Simulation summary

According to HSE06, La2YO2 (I4/mmm) (remark: without LO-TO splitting) has a top zone-centre optical mode of 435 cm^-1.

At the HSEsol level, tetragonal PtCoBa2N (P4/mmm) (remark: not the ground state; doubtful; without LO-TO splitting) shows a top zone-centre optical mode of 853 cm^-1.

At the r2SCAN level, orthorhombic Mg8SeTe7 (Pmm2) shows a calculated VBM–CBM gap of 2.83 eV.

According to r2SCAN, tetragonal Ga4InHgSe8 (P-42m) (under biaxial strain of -1% in the (001) plane) has an ε⊥ (normal to the (001) plane) of 2.799 %.